Simulation summary

the loss of one N atom from adsorbed HCN to the Ir(111) surface, leaving CH* and N*, at a nitrogen precoverage of 3.9 atoms per nm² (periodic surface cell of 1.03 square nanometres) was studied in RPBE//rev-vdW-DF2 (remark: the barrier may be too high, as the path starts above the reactants' lowest state; the layer rearranges into a higher form than its reference, and a lower one may exist), where its activation barrier from the adsorbed reactant equals 1.50 eV, its reverse activation barrier from the separately adsorbed products equals 1.62 eV and its energy of the transition state less that on the clean surface, both relative to the gas equals 0.81 eV. Within r2SCAN+rVV10//rev-vdW-DF2, Ru(dmbd)(CO)3* → Ru(CH3C(CH)C(CH2)CH3)(CO)3* + H* on Ru(0001) + 7.5 NH/nm² (1.59 nm² cell, dmbd: 2,3-dimethylbutadiene) (remark: the same calculation in rev-vdW-DF2 missed its lab check on clean surfaces' barriers; a ligand is bound by another atom than usual; the layer has a lower arrangement that the search missed) is found to have an activation barrier from the adsorbed reactant of 1.19 eV. SiH3N(CH3)2(ads) → N(CH3)2(ads) + SiH3(ads) on the Si-terminated (111) surface of CoSi2 at a PF3 precoverage of 1.8 nm⁻² (periodic surface cell of 1.12 square nanometres) was studied in r2SCAN+rVV10//rev-vdW-DF2 (remark: the same calculation in rev-vdW-DF2 missed its lab check on clean surfaces' barriers; a lower path may have been missed), where its activation barrier from the adsorbed reactant equals 0.36 eV. the surface reaction RhH(PF3)4_ads → Rh(PF3)4_ads + H_ads on Rh(111) with 7.6 × 10¹⁴ cm⁻² of preadsorbed O (periodic surface cell of 1.57 square nanometres) was studied in r2SCAN+rVV10//rev-vdW-DF2 (remark: the same calculation in rev-vdW-DF2 missed its lab check on clean surfaces' barriers; an adsorbed state may be short-lived; it may split as it lands; the layer has a lower arrangement that the search missed; the search may have missed a lower arrangement of the layer; the slab's lower magnetic state isn't used), where its activation barrier from the adsorbed reactant equals 0.73 eV. the reaction CH3CC* → CH2CC* + H* on Si/Ti-terminated Ti5Si3(0001) was studied in r2SCAN+rVV10//rev-vdW-DF2 (remark: the same calculation in rev-vdW-DF2 missed its lab check; run without spin, with rev-vdW-DF2's change with spin added; the program warned about an electronic state), where its activation barrier from the adsorbed reactant equals 1.51 eV. Within r2SCAN+rVV10//rev-vdW-DF2, the reaction Ru(dmbd)(CO)3* → Ru(dmbd)(CO)2* + CO* on Al/Ru-terminated RuAl(110) (dmbd: 2,3-dimethylbutadiene) (remark: the same calculation in rev-vdW-DF2 missed its lab check; the slab's lower magnetic state isn't used) is found to have an activation barrier from the adsorbed reactant of 0.08 eV and an energy of the transition state relative to the gas-phase reactant of -3.50 eV. SiH2Cl2(ads) → SiH2Cl(ads) + Cl(ads) on TaSi2(10-12) (Si termination, Br precoverage 7.9 nm⁻²) (periodic surface cell of 1.53 square nanometres) was studied in optB88-vdW//rev-vdW-DF2 (remark: the same calculation in rev-vdW-DF2 missed its lab check on clean surfaces' barriers; the surface itself rearranges; an adsorbed state may be short-lived; it may split as it lands; the layer has a lower arrangement that the search missed; the layer rearranges into a higher form than its reference, and a lower one may exist; may include a further rebuilding of the surface; only an estimate, as no saddle converged), where its activation barrier from the adsorbed reactant equals 2.61 eV. Within RPBE//rev-vdW-DF2, the reaction Mo(HN(CH3)2)(N(CH3)2)3N* → Mo(N(CH3)2)3N* + HN(CH3)2* on Mo/N-terminated β-Mo2N(001) (remark: only an estimate, as no saddle converged) is found to have an activation barrier from the adsorbed reactant of 0.54 eV. the reaction Al(Me-amd)(CH3)* → Al(CH3)* + Me-amd* on Al/Cu-terminated θ-CuAl2(101) (Me-amd: N,N'-dimethylacetamidinate) was studied in optB88-vdW//rev-vdW-DF2 (remark: the same calculation in rev-vdW-DF2 missed its lab check), where its activation barrier from the adsorbed reactant equals 0.53 eV. the reaction MoOCl4* → MoCl4* + O* on Mo(321) precovered with 5.4 Al per nm² (1.11 nm² cell) was studied in RPBE//rev-vdW-DF2 (remark: an adsorbed state may be short-lived; it may split as it lands), where its activation barrier from the adsorbed reactant equals 0.14 eV. the reaction TaCp(CO)2* → Ta(CO)2* + (Cp)* on N-terminated ε-TaN(10-11) was studied in rev-vdW-DF2 (remark: this method missed its lab check; a pose with a barely broken bond is lower; a much lower path may exist), where its activation barrier from the adsorbed reactant equals 1.12 eV. Within optB88-vdW//rev-vdW-DF2, the reaction CNH2* → CNH* + H* on Al-terminated NiAl(100) (remark: the same calculation in rev-vdW-DF2 missed its lab check) is found to have an activation barrier from the adsorbed reactant of 0.89 eV.